According to r²SCAN0, elpasolite-type K2NaGaF6 has an average volume per atom of 13.6 Å³ per atom. According to r2SCAN, tetragonal Ag2TcF6 in P42/mnm (remark: the magnetic order is undecided) has a largest atomic magnetic moment of 1.73 μB, a saturation magnetic polarisation J_s of 0.24 T and an energy advantage of parallel spin alignment over the best alternative arrangement of 0.0 meV per magnetic atom. According to PBE, orthorhombic Ta7CoGe2 in Cmc21 has a ΔE_f of -0.15 eV atom⁻¹. According to r²SCAN+rVV10, tetragonal Rb2ZnSiS4 in I-42m has a ΔE_f of -1.18 eV atom⁻¹. At the r²SCAN+rVV10 level, monoclinic NaLuBr4 in P2/c shows a magnetic moment per atom of 0.00 μB/atom. At the r²SCAN+rVV10 level, tetragonal Cs2CdIBr3 in P4/nmm shows a magnetic moment per atom of 0.00 μB/atom. At the r²SCAN+rVV10 level, tetragonal Tl2Pt3S4 in P42/m shows a magnetic moment per atom of 0.00 μB/atom. According to r²SCAN+U, NaSrFeIrO6 in R3 has a largest atomic magnetic moment of 3.92 μB, a saturation magnetic polarisation J_s of 0.00 T and an energy advantage of parallel spin alignment over the best alternative arrangement of -103 meV per magnetic atom. At the PBE+U level, Rb3CrO(CO3)2 in Cmmm shows a theoretical min. direct gap of 1.77 eV. According to PBE, rhombohedral Na6LiF7 in R-3 has a magnetic moment per atom of 0.00 μB/atom. At the r²SCAN+rVV10 level, tetragonal RbAuTe2 in P4/mbm shows a crystallographic density D_x of 6.42 g/cc, an E_hull (compound itself excluded from the hull) of -24 meV/atom and a cohesive energy of 3.01 eV atom⁻¹. According to r2SCAN, CdSeO3 in R3c has a crystallographic density D_x of 5.73 g/cc and a cohesive energy of 3.47 eV atom⁻¹.